First-principles data

HSE06 hybrid DFT run on LiLuS₂ in #166, N substituting for S (NS), 1 in every 14 substituted (remark: doubtful: it includes the strain energy of another functional's geometry) finished: substitutional energy = 4.14 eV
vdW-DF2 run on LiNbO3-type ZnTiO₃ in #161, Mo substituting for Zn (MoZn), 1 in every 8 substituted (remark: doubtful: it includes the strain energy of another functional's geometry) finished: substitutional energy = 1.06 eV
r²SCAN+rVV10 run on monoclinic As₂Te₃, Y substituting for Te (YTe) (site 3 of 3), 1 in every 18 substituted (remark: doubtful: it includes the strain energy of another functional's geometry) finished: substitutional energy = -2.18 eV
TM run on gamma-Y2Si2O7 in P21/c, Sb substituting for Si, 1 in 8 (remark: doubtful: it includes the strain energy of another functional's geometry) finished: substitutional energy = 6.14 eV